First-principles data

chalcopyrite CdSnAs2 [I-42d]; r2SCAN with spin-orbit coupling; signed inversion gap at the r2SCAN level (positive if normal, negative if inverted): -0.14 eV
Li10AuN3 [Pmmm]; r2SCAN with spin-orbit coupling; signed inversion gap at the r2SCAN level (positive if normal, negative if inverted): 0.61 eV
AgBiTe2 [R-3m]; r2SCAN with spin-orbit coupling; signed inversion gap at the r2SCAN level (positive if normal, negative if inverted): 0.39 eV
ThAs2 [Pnma]; r2SCAN with spin-orbit coupling; signed inversion gap at the r2SCAN level (positive if normal, negative if inverted): 0.22 eV
PbMgAu2S4 [I-4]; r2SCAN with spin-orbit coupling; signed inversion gap at the r2SCAN level (positive if normal, negative if inverted): -0.29 eV
WOI4 [I4/m]; r2SCAN with spin-orbit coupling; signed inversion gap at the r2SCAN level (positive if normal, negative if inverted): -0.33 eV
KSrBi [P6_3/mmc]; r2SCAN with spin-orbit coupling; signed inversion gap at the r2SCAN level (positive if normal, negative if inverted): 0.19 eV
cubic BaPbO3 [Pm-3m]; r2SCAN with spin-orbit coupling; signed inversion gap at the r2SCAN level (positive if normal, negative if inverted): -0.57 eV
PdPtI8 [Cmmm]; r2SCAN with spin-orbit coupling; signed inversion gap at the r2SCAN level (positive if normal, negative if inverted): -0.28 eV
TlIrBr6 [R-3m]; r2SCAN with spin-orbit coupling; signed inversion gap at the r2SCAN level (positive if normal, negative if inverted): 0.49 eV
CaBi2Te4 [R-3m]; r2SCAN with spin-orbit coupling; signed inversion gap at the r2SCAN level (positive if normal, negative if inverted): -0.08 eV
BaPb2P2 [R-3m]; r2SCAN with spin-orbit coupling; signed inversion gap at the r2SCAN level (positive if normal, negative if inverted): 0.07 eV
KHgAs [P4/nmm]; r2SCAN with spin-orbit coupling; signed inversion gap at the r2SCAN level (positive if normal, negative if inverted): 0.11 eV
Na2AuBi [Cmcm]; r2SCAN with spin-orbit coupling; signed inversion gap at the r2SCAN level (positive if normal, negative if inverted): 0.33 eV
ZnP4 [P2_1/c]; r2SCAN with spin-orbit coupling; signed inversion gap at the r2SCAN level (positive if normal, negative if inverted): 0.67 eV
Bi2HgTe2Se2 [R-3m]; r2SCAN with spin-orbit coupling; signed inversion gap at the r2SCAN level (positive if normal, negative if inverted): 0.02 eV
YBiCI2 [P3m1]; r2SCAN with spin-orbit coupling; signed inversion gap at the r2SCAN level (positive if normal, negative if inverted): 0.64 eV
Bi2Sb2Te2S [R-3m]; r2SCAN with spin-orbit coupling; signed inversion gap at the r2SCAN level (positive if normal, negative if inverted): -1.20 eV